First-principles data

hybrid DFT (HSE06) predicts that neutral V(Ni) in tetragonal Ni4Sr3Sb4 (I-42m) (33-atom host supercell) has an electronic DOS in a window of about ±0.4 eV centered on the Fermi energy of 0.391 states/eV per atom.
hybrid DFT (HSE06) gives Pd(Rh) in tetragonal Al2Cu2NiRhHf2 (P-4m2) (1-in-4 replacement) an electronic DOS in a window of about ±0.4 eV centered on the Fermi energy of 0.377 states/eV per atom.
DFT (r2SCAN) gives monoclinic Cu2FeSc8 (C2/m) an electronic DOS in a window of about ±0.4 eV centered on the Fermi energy of 0.700 states/eV per atom.
DFT (LDA) predicts that neutral Al(As) (next to 6 In) in rhombohedral ordered In0.75Al0.25As (R-3m) (32-atom host supercell) has an electronic DOS in a window of about ±0.4 eV centered on the Fermi energy of 0.439 states/eV per atom.
r2SCAN+D4 gives neutral V(As) in monoclinic La6As2P3S (C2/m) (36-atom host supercell) an electronic DOS in a window of about ±0.4 eV centered on the Fermi energy of 0.343 states/eV per atom.
hybrid DFT (HSE06) predicts that neutral V(Mo) (site 1 of 3) in tetragonal Mo3Ta3C4 (P4mm) (40-atom host supercell) has an electronic DOS in a window of about ±0.4 eV centered on the Fermi energy of 0.368 states/eV per atom.
DFT (PBEsol) gives a neutral O vacancy in AgMnO2 (C2/m) (36-atom cell) (remark: not the ground state; doubtful: the moment doesn't fit the electron count, so bands are partly filled on this k-mesh) an electronic DOS in a window of about ±0.4 eV centered on the Fermi energy of 0.434 states/eV per atom, a spin polarization ratio near the Fermi energy of -32.26 %, a total magnetization of the cell of 31.62 Bohr magnetons and a largest on-site spin moment of 3.348 Bohr magnetons.
rSCAN gives Ag(Mg) in tetragonal Pt5MgAs (P4/mmm) (1-in-4 replacement) an electronic DOS in a window of about ±0.4 eV centered on the Fermi energy of 0.495 states/eV per atom.
r2SCAN+SOC gives In(Si) in rhombohedral Rh3Zr2Si (R-3m) (1-in-4 replacement) an electronic DOS in a window of about ±0.4 eV centered on the Fermi energy of 0.621 states/eV per atom.
DFT (PBEsol) predicts that tetragonal Y5BSe4 (I4/m) has an electronic DOS in a window of about ±0.4 eV centered on the Fermi energy of 0.334 states/eV per atom.
r2SCAN+SOC predicts that Lu(Y) in orthorhombic Pt3FeY2Si4 (C222) (1-in-6 replacement) has an electronic DOS in a window of about ±0.4 eV centered on the Fermi energy of 0.379 states/eV per atom.
r2SCAN+D3(BJ)-ATM gives a neutral O interstitial in Ta3AlB8 (P6/mmm) (48-atom cell) an electronic DOS in a window of about ±0.4 eV centered on the Fermi energy of 0.219 states/eV per atom.
DFT (PBEsol) gives neutral V(Ta) in orthorhombic CoTaSi (Pnma) (24-atom host supercell) an electronic DOS in a window of about ±0.4 eV centered on the Fermi energy of 0.636 states/eV per atom.
DFT (r2SCAN) gives Cd substituting for Ga (next to 2 Ga and 1 Zn) in Y3Zn2Ga4 (C2/m) (1 in 12) an electronic DOS in a window of about ±0.4 eV centered on the Fermi energy of 0.457 states/eV per atom.
SOGGA gives monoclinic ordered Hf0.5Zr0.25Ti0.25Se2 (P2) an electronic DOS in a window of about ±0.4 eV centered on the Fermi energy of 0.217 states/eV per atom.
hybrid DFT (HSE06) gives neutral Rh(Si) in tetragonal RhRuSr2Si2 (P-4m2) (24-atom host supercell) an electronic DOS in a window of about ±0.4 eV centered on the Fermi energy of 0.369 states/eV per atom.
vdW-DF-cx gives neutral V(Mg) (10-fold site) in rhombohedral Mg17Ba2 (R-3m) (38-atom host supercell) an electronic DOS in a window of about ±0.4 eV centered on the Fermi energy of 0.532 states/eV per atom.
hybrid DFT (HSE06) predicts that Lu(Ba) in monoclinic LaBaSi2 (P21/m) (1-in-8 replacement) has an electronic DOS in a window of about ±0.4 eV centered on the Fermi energy of 0.550 states/eV per atom.
OFR2 predicts that Ge(Si) (10-fold site) in orthorhombic Y5Si3 (Fmmm) (1-in-12 replacement) has an electronic DOS in a window of about ±0.4 eV centered on the Fermi energy of 1.056 states/eV per atom.
DFT (PBEsol) gives triclinic Mo3Zr9Hf3C13F2 (P1) (closely spaced impurity pair) an electronic DOS in a window of about ±0.4 eV centered on the Fermi energy of 0.339 states/eV per atom.
HSEsol gives Al substituting for Ni in Zr2Ni2Ag (P4/mbm) (1 in 12) an electronic DOS in a window of about ±0.4 eV centered on the Fermi energy of 0.587 states/eV per atom.
HISS predicts that tetragonal Pb8Au3AgCa4 (I-42m) has an electronic DOS in a window of about ±0.4 eV centered on the Fermi energy of 0.378 states/eV per atom.
hybrid DFT (HSE06) gives Co substituting for Pd in BaLaPd2Ga2 (P-3m1) (1 in 8) an electronic DOS in a window of about ±0.4 eV centered on the Fermi energy of 0.650 states/eV per atom.
r2SCAN+D3(BJ)-ATM gives La substituting for Y (next to 3 Ca, 12 Mg and 1 Y) in CaMg8Y3 (P3m1) (1 in 9) an electronic DOS in a window of about ±0.4 eV centered on the Fermi energy of 0.854 states/eV per atom.
OFR2 predicts that Hf(Ti) (6-fold site) in Ti4C3Ge MAX phase (with 3.12% hafnium) has an electronic DOS in a window of about ±0.4 eV centered on the Fermi energy of 0.281 states/eV per atom.
DFT (PBEsol) gives a substitutional vanadium impurity at the tungsten site (site 1 of 5) in orthorhombic MoW5Ta (Fmm2) (with 5% vanadium) an electronic DOS in a window of about ±0.4 eV centered on the Fermi energy of 0.463 states/eV per atom.
DFT (r2SCAN) gives monoclinic CoVMn2Mo2 (C2/m) an electronic DOS in a window of about ±0.4 eV centered on the Fermi energy of 1.128 states/eV per atom, an arithmetic mean of the Voigt and Reuss shear moduli of 118.1 GPa, a polycrystalline Young's modulus (Hill) of 310.6 GPa, a mixing energy relative to Mo2Mn3Co and Mo2V3Co in the R-3m structure of -44.35 meV/atom, a Voigt-Reuss-Hill Poisson ratio ν_VRH of 0.315 and a polycrystalline longitudinal sound velocity of 6.911 km s⁻¹.
optB88-vdW gives neutral V(In) in monoclinic In2NbTa2S6 (C2) (33-atom host supercell) an electronic DOS in a window of about ±0.4 eV centered on the Fermi energy of 0.359 states/eV per atom.
DFT (PBEsol) predicts that tetragonal In2ZnBa4 (I4/mmm) has an electronic DOS in a window of about ±0.4 eV centered on the Fermi energy of 0.913 states/eV per atom.
rev-vdW-DF2+U gives Ga(Cu) in infinite-layer CuCaO2 (1-in-8 replacement) an electronic DOS in a window of about ±0.4 eV centered on the Fermi energy of 0.146 states/eV per atom.
DFT (r2SCAN) gives L12 TaIr3 (Pm-3m) an electronic DOS in a window of about ±0.4 eV centered on the Fermi energy of 0.355 states/eV per atom.
vdW-DF3-opt1 predicts that TaB2 (P-3m1) has an electronic DOS in a window of about ±0.4 eV centered on the Fermi energy of 0.338 states/eV per atom.